When Y4IrO3 [Cmmm] is calculated with SevenNet-0 (machine-learned potential), the G_VRH is 25.63 GPa, the E_VRH is 72.26 GPa, the VRH Poisson's ratio is 0.409, the vL (polycrystal) is 4.727 km s⁻¹, the S-wave velocity of the polycrystalline material is 1.851 km s⁻¹ and the Debye temperature (elastic) is 245.2 K.
When Fe5Pb [P-3m1] (spins ferromagnetic) is calculated with mBEEF, the near-Fermi-level density of states (DOS, window half-width ≈ 0.2 eV) is 0.550 states/eV per atom, the spin polarization near EF is -32.03 % and the largest local spin magnetic moment μ_spin is 2.831 μ_B.